r²SCAN run on a-InGaZnO₄ (cooling rate 3 K/ps), O atom (neighbours Ga at 1.88 Å (which has 4 O), Zn at 2.00 Å (3 O), Zn at 2.10 Å (4 O), In at 2.18 Å (5 O); 2.97 Å from the defect) at an O vacancy (charge +2; the missing O was bonded to 1 In, 1 Ga and 2 Zn; nearest metals Zn at 2.2 Å, In at 2.5 Å, Ga at 2.7 Å, Zn at 3.0 Å and In at 3.5 Å) (remark: not checked against measurements; a learned potential made the glass; includes a lasting rearrangement of the glass; without the cell's charged background, about 0.2 eV higher per unit of positive charge; with the core hole its sign may differ) finished: initial-state contribution to the O 1s binding energy shift from the average over O atoms in the defect-free film = 0.95 eV, initial-state O 1s core-level binding energy shift relative to the same atom in the defect-free structure = 0.64 eV